First-principles data

Nb$_{6}$PdTa in I4/mmm, No. 139 by r2SCAN+rVV10 => volume 17.5 Å3/atom
TaZn$_{7}$ in Fm$\bar{3}$m, No. 225 by PET-OMat-S (machine-learned potential) => volume 15.5 Å3/atom
ordered Ga$_{0.2}$Al$_{0.8}$Sb in R3m, No. 160 by DFT (r2SCAN) (remark: without LO-TO splitting) => highest phonon wavenumber at q = 0 (without LO–TO splitting) 331 cm^-1
CdS$_{4}$Te$_{2}$Zn$_{5}$ in P3m1, No. 156 by HSE12s => computed VBM–CBM gap 0.50 eV
Au3GaBi2 in I4/mmm, on the lattice of Au3SnBi2 by hybrid DFT (HSE06) => computed VBM–CBM gap 0.00 eV
Ag$_{3}$Bi$_{4}$ZnZr$_{4}$ in I4mm, No. 107 by DFT (LDA) (remark: doubtful: it includes the strain energy of another functional's geometry) => formation enthalpy -0.20 eV atom⁻¹
YCuMo2O8 in P-1 by GW (G0W0 from HSE06) => computed smallest valence-to-conduction band gap at the same k-point 2.037 eV
C$_{5}$Sn$_{3}$ in P$\bar{4}$3m, No. 215 by PET-OMAD-S (machine-learned potential) => K$_{0}$ 175 GPa
AlLa$_{2}$Zn in Cmmm, No. 65 by PET-MAD-S 1.6 (machine-learned potential) => highest Gamma-point phonon wavenumber of the calculated cell 195.8 cm^-1
AlGa$_{2}$Ni$_{2}$ in P$\bar{3}$m1, No. 164, under biaxial strain of +1% in the (0001) plane by hybrid DFT (HSE06) => computed VBM–CBM gap 0.00 eV
Nb2AlC in R3m by DFT (PBEsol) => formation enthalpy -0.58 eV atom⁻¹
FeMnSn$_{2}$ in Fm$\bar{3}$m, No. 225 by DFT (PBEsol) => density of states within about 0.2 eV of the Fermi energy 0.901 states/eV per atom, average Fermi velocity 3.217 10⁵ m/s, near-E$_{F}$ spin polarization -51.94 %, polycrystalline shear modulus in the Voigt-Reuss-Hill approximation 11.06 GPa, polycrystalline Young's modulus (Hill) 32.05 GPa, C11 122.4 GPa
AgTi$_{2}$ in I4/mmm, No. 139, uniaxial strain ε = -1% along [001] by HSE12s (remark: without LO-TO splitting) => highest phonon wavenumber at q = 0 (without LO–TO splitting) 316 cm^-1
ordered Si$_{0.5}$Ge$_{0.5}$ in P2$_{1}$, No. 4 by DFT (r2SCAN) => unit cell dimension a 5.806 Å, b 6.933 Å, c-axis length 5.821 Å, D$_{calc}$ 4.283 g/cc, mean NN distance 2.413 Å, angle β between the conventional lattice vectors a and c 90.08 deg
Pb$_{4}$S$_{3}$Se$_{2}$Sr in Immm, No. 71 by DFT (r2SCAN) => formation enthalpy -1.02 eV atom⁻¹
ordered Mo$_{0.75}$W$_{0.25}$O$_{2}$ in Pm$\bar{3}$m, No. 221 by DFT (r2SCAN) (remark: doubtful: the cells may be in different spin or electronic states, so their differences needn't come from the stated change) => magnetization M 0.33 Bohr magnetons per atom
AgCuIn in I4mm, No. 107 by DFT (PBEsol) => volume 16.5 Å3/atom
MgLi<sub>2</sub>SiTe<sub>4</sub> in I-42m, uniaxial [100] strain of +1% by DFT (r2SCAN) => c-axis length 12.58 Å, D$_{calc}$ 3.933 g/cc, mean NN distance 2.619 Å, smallest first-neighbour distance of lithium 2.731 Å, longest Li–neighbour distance in the first coordination sphere 2.733 Å, average lateral strain -0.398 %
PdAg in P-6m2 by DFT (r2SCAN) => density of states within about 0.2 eV of the Fermi energy 0.455 states/eV per atom, average Fermi velocity 6.877 10⁵ m/s, polycrystalline shear modulus in the Voigt-Reuss-Hill approximation 45.98 GPa, polycrystalline Young's modulus (Hill) 124.5 GPa, C11 214.3 GPa, C12 113.3 GPa
NbMo2In9 in Fmmm by rVV10 (remark: doubtful: it includes the strain energy of another functional's geometry) => formation enthalpy 0.30 eV atom⁻¹
Au$_{2}$Pt in C2/m, No. 12 by EAM (force field) => lowest q = 0 optical phonon frequency ν$_{opt}$ (minus sign if imaginary) 63.99 cm^-1
Ag$_{3}$Fe$_{3}$O$_{4}$ in R$\bar{3}$m, No. 166 by DFT (r2SCAN) (remark: not the ground state) => density of states within about 0.2 eV of the Fermi energy 0.254 states/eV per atom, near-E$_{F}$ spin polarization -100 %, maximum spin magnetic moment on a single atom 3.058 Bohr magnetons
Cu$_{2}$O$_{3}$Si in Imm2, No. 44 by MS1 (remark: doubtful: it includes the strain energy of another functional's geometry) => formation enthalpy -1.31 eV atom⁻¹
Bi4AsPSe3S in Cm by PET-OMAD-S (machine-learned potential) => polycrystalline shear modulus in the Voigt-Reuss-Hill approximation 18.88 GPa, polycrystalline Young's modulus (Hill) 48.45 GPa, highest Gamma-point phonon wavenumber of the calculated cell 319.8 cm^-1, alloy formation enthalpy from the Cm parent compounds Bi$_{4}$As$_{2}$Se$_{3}$S and Bi$_{4}$P$_{2}$Se$_{3}$S 3.488 meV per atom, Poisson's ratio (Voigt–Reuss–Hill average) 0.283, longitudinal sound velocity v$_{l}$ (polycrystalline) 2.830 km s⁻¹
Al$_{2}$CaMg$_{2}$N$_{4}$ in Cm, No. 8 by DFT (r2SCAN) => unit cell dimension a 11.29 Å, b 3.264 Å, c-axis length 8.027 Å, D$_{calc}$ 3.067 g/cc, mean NN distance 1.994 Å, angle β between the conventional lattice vectors a and c 133.3 deg
HfO$_{6}$PtSr$_{2}$ in C2/m, No. 12, under biaxial strain of +3% in the (001) plane by DFT (r2SCAN) => computed smallest valence-to-conduction band gap at the same k-point 2.119 eV
Cs$_{2}$F$_{6}$MoNa in Fm$\bar{3}$m, No. 225 by CHGNet 0.3.0 (machine-learned potential) => volume 18.6 Å3/atom
Ba$_{2}$Bi$_{2}$OSr$_{2}$ in I4/mmm, No. 139 by vdW-DF3-opt1 => m$_{e}$* 0.18 m_e
Mo$_{10}$TaTi in P$\bar{1}$, No. 2 by DFT (r2SCAN) => volume 15.8 Å3/atom
Cd$_{2}$In$_{2}$S$_{8}$Zn$_{3}$ in F222, No. 22 by PBEsol+U => computed smallest valence-to-conduction band gap at the same k-point 1.236 eV
Hf1 Sn1 Te6 Zr1 in P3m1, #156 by HSE12+SOC => density of states within about 0.2 eV of the Fermi energy 0.105 states/eV per atom
CdCu$_{2}$S$_{4}$Ti in I$\bar{4}$2m, No. 121 by hybrid DFT (HSE06) => volume 20.4 Å3/atom